{"compound": "ordered Mg₀.₅Zn₀.₅O", "space_group": "P4/mmm", "method": "DFT-LDA", "energy of mixing from MgO and ZnO in the Fm-3m structure [meV/atom]": -9.257}